With HSE06, we obtain for the (11-20) surface of La4Te3S (space group R-3m) (4.4 Å film) (remark: doubtful) an electronic density of states near the Fermi level (within about 0.2 eV) of 0.689 states/eV per atom. Calculations on the (100) surface of In2GaTe2Se (space group I4mm) (4.2 Å film) with LDA yield an electronic density of states near the Fermi level (within about 0.2 eV) of 0.461 states/eV per atom. With PBEsol, we obtain for a thin film exposing the (010) face of Ta$_3$Mo$_2$Rh (~13 Å thick ({110} of the parent cubic lattice), outermost Mo replaced by W) an electronic density of states near the Fermi level (within about 0.2 eV) of 0.830 states/eV per atom. With PBEsol, we obtain for CoGa$_2$Al$_6$(001) (space group Immm, No. 71) (t$_{film}$ = 12.5 Å) an electronic density of states near the Fermi level (within about 0.2 eV) of 0.423 states/eV per atom.